Formula	Symmetry	System	Method	Result
Sn3Ge2	C2	Sb substituting for Sn (site 1 of 6), 1 in 18	HSE06	density of states N(E) averaged over approximately E_F ± 0.4 eV 0.133 states/eV per atom
trigonal TaPt2SSe5	P3m1, No. 156	-	LDA	density of states N(E) averaged over approximately E_F ± 0.4 eV 0.288 states/eV per atom
SrCa2ZnN	Pmmm	K substituting for Sr, 1 in 6	optB88-vdW	density of states N(E) averaged over approximately E_F ± 0.4 eV 0.692 states/eV per atom
Hf2TiCu3Ga3	Amm2	-	PBEsol	density of states N(E) averaged over approximately E_F ± 0.4 eV 0.451 states/eV per atom; energy of mixing ΔE_mix (reference states: HfCuGa and TiCuGa, both in space group P-62m) 3.910 meV per atom